Simulation summary

r²SCAN run on Sr2Rh3ZnSb4 (P-4m2) finished: per-atom electron population of the occupied Sb(5p) states = 3.8, normalized first moment of the occupied Sb 5p projected density of states about EF = -3.51 eV